Simulation summary

[r²SCAN on HSE06 geometries] C [Fd-3m], Be on C's site next to Ge on C's site, charge -1, spin 1/2, about C3v symmetry: total net spin on beryllium atoms = 0.20 electrons, total net spin on carbon atoms = 0.53 electrons, total net spin on germanium atoms = 0.27 electrons
[optB88-vdW//rev-vdW-DF2] SiH4 adsorbed on Si-terminated IrSi(011) (axes b < a < c) precovered with 4.4 PF3 per nm², 1.57 nm² cell (remark: the same calculation in rev-vdW-DF2 missed its lab check on clean surfaces): Ead (negative = bound) = -0.34 eV